[HSE06 ΔSCF on r2SCAN+rVV10 geometries] InGaZnO4 (amorphous, bare surface), surface Zn atom (bonded to 3 O, and to O of the adsorbate; 1.6 Å below the adsorbate-free surface's top heavy atom) beside intact adsorbed MeOH, adsorption density 0.86 nm⁻² (remark: its lab check passed, but had no case like this; one small patch, and a learned potential made the glass; its calibration, in a metal, may not carry over): core-level Zn 2p3/2 binding energy (from the vacuum level of the adsorbate-free surface, calibrated to one measured line) = 1027.64 eV